Computed values

At the PW91 level, a two-dimensional (2D) nanosheet of TiSSe shows an electron affinity of 5.75 eV.

According to HSE06@PBE, a two-dimensional (2D) nanosheet of Sn$_2$GeZnO$_4$ (remark: doubtful) has an electron affinity of 2.21 eV.

At the DFT (LDA) level, a two-dimensional (2D) nanosheet of indium(II) selenide (InSe) (in-plane strain: +4.8%, biaxial) shows an electron affinity of 5.43 eV.

At the DFT-PBE level, a two-dimensional (2D) nanosheet of ordered HfSe$_{0.25}$S$_{0.75}$Te (in-plane strain: +2%, biaxial) shows an electron affinity of 4.76 eV.

According to PBE+D3(BJ)+SOC, a two-dimensional (2D) nanosheet of indium(II) telluride (InTe) has an electron affinity of 3.82 eV.

At the DFT (r2SCAN) level, a two-dimensional (2D) nanosheet of tungsten(IV) selenide (WSe$_2$) shows an electron affinity of 3.69 eV.

According to HSE06@PBE, a two-dimensional (2D) nanosheet of NbS$_2$Cl$_2$ (constrained to the NbS$_2$Br$_2$ lattice) has an electron affinity of 3.50 eV.

At the DFT-PBE level, a two-dimensional (2D) nanosheet of tungsten(IV) sulfide (WS$_2$) (uniaxially strained in-plane by +3.2%, normal to a shortest lattice vector, remaining dimensions unchanged) shows an electron affinity of 4.14 eV.

At the DFT-PBE level, a two-dimensional (2D) nanosheet of BiIn$_2$SbTe$_6$ (uniaxial strain of +2% parallel to the shortest primitive vector, no Poisson relaxation) (remark: doubtful) shows an electron affinity of 5.14 eV.

According to PBE+SOC, a two-dimensional (2D) nanosheet of molybdenum(IV) selenide (MoSe$_2$) has an electron affinity of 3.73 eV.

At the optB86b-vdW level, a two-dimensional (2D) nanosheet of ordered W$_{0.5}$Mo$_{0.5}$Te$_2$ shows an electron affinity of 3.84 eV.

At the DFT (LDA) level, a two-dimensional (2D) nanosheet of BiSbTe$_3$ shows an electron affinity of 4.55 eV.

At the DFT-PBE level, a two-dimensional (2D) nanosheet of Sn$_3$PbO$_4$ (-0.8% in-plane uniaxial strain perpendicular to the shortest lattice vector) (remark: doubtful) shows an electron affinity of 2.60 eV.

According to DFT (r2SCAN), a sheet of SbVC2 (+2.4% biaxial strain in its plane) (remark: doubtful) has an electron affinity of 5.29 eV.

At the HSE06@PBE level, a sheet of GeS (-1.5% uniaxial strain along a shortest lattice vector) shows an electron affinity of 3.13 eV.

At the DFT (LDA) level, a sheet of InGaSe2 (+2% uniaxial strain along a shortest lattice vector) (remark: doubtful) shows an electron affinity of 4.62 eV.

At the WC level, a two-dimensional (2D) nanosheet of zirconium disulphide (ZrS$_2$) shows an electron affinity of 5.31 eV.

At the hybrid DFT (HSE06) level, a two-dimensional (2D) nanosheet of BiSb$_3$S$_6$ shows an electron affinity of 4.86 eV.

At the HSEsol level, a two-dimensional (2D) nanosheet of SnSSe (remark: doubtful) shows an electron affinity of 5.24 eV.

At the DFT (r2SCAN) level, a sheet of GeCrTe3 shows an electron affinity of 4.53 eV.

At the HSE06@PBE level, a sheet of SnSe (+2.4% biaxial strain in its plane) shows an electron affinity of 3.40 eV.

At the PW91 level, a two-dimensional (2D) nanosheet of ordered GaTeCl$_{0.5}$I$_{0.5}$ (remark: doubtful) shows an electron affinity of 4.01 eV.

At the DFT (r2SCAN) level, a sheet of ScSbSeTe2 (remark: doubtful) shows an electron affinity of 3.25 eV.

According to DFT-PBEsol, a sheet of Sn2SeTe has an electron affinity of 3.52 eV.

According to HSE06@PBE, a two-dimensional (2D) nanosheet of Sb$_2$SeTe$_2$ (uniaxial ε = +2% along the shortest lattice translation) has an electron affinity of 4.37 eV.

At the DFT (r2SCAN) level, a two-dimensional (2D) nanosheet of ordered W$_{0.5}$Mo$_{0.5}$S$_2$ (in-plane strain: +2%, biaxial) shows an electron affinity of 4.54 eV.

At the DFT-PBE level, a sheet of HfS2 (-2% uniaxial strain along a shortest lattice vector) shows an electron affinity of 5.14 eV.

According to DFT-PBE, a two-dimensional (2D) nanosheet of HfSTe (in-plane strain: +1.5%, biaxial) (remark: doubtful) has an electron affinity of 5.21 eV.

According to DFT (r2SCAN), a two-dimensional (2D) nanosheet of ZrPtS$_3$Se (remark: doubtful) has an electron affinity of 5.31 eV.

According to hybrid DFT (HSE06), a two-dimensional (2D) nanosheet of ZrSSe (constrained to the PtSSe lattice) (remark: doubtful) has an electron affinity of 5.00 eV.

According to DFT-PBE, a two-dimensional (2D) nanosheet of divanadium pentoxide (V$_2$O$_5$) has an electron affinity of 7.19 eV.

At the PW91 level, a two-dimensional (2D) nanosheet of molybdenum(IV) telluride (MoTe$_2$) shows an electron affinity of 3.89 eV.